Formula; Symmetry; Case; Method; Result
(010) cotunnite-type calcium difluoride surface; -; 5.5 Å slab; DFT (PBE); electron affinity 1.77 eV
GeSi5N8; I-4; Ce substituting for Si (site 1 of 2), 1 in 10; DFT (PBEsol); substitution energy 0.68 eV
Mg2SeS; P4/mmm; -; DFT (LDA); average volume per atom 18.7 Å3/atom
GaAuO2; P6_3/mmc; neutral gold monovacancy, 32-atom simulation cell; DFT (PBE); "mean outward relaxation of the nearest neighbours around the defect 0.058 angstrom; displacement d_max of the most displaced host atom 0.058 angstrom"